ZrN (Fm-3m), in tension along [110], other stresses relaxed by DFT-r2SCAN (remark: past the first instability in r2SCAN) => shortest Zr-N distance (among the unstrained crystal's neighbours, at the highest stress) 2.15 Å, longest Zr-N distance (among the unstrained crystal's neighbours, at the highest stress) 2.70 Å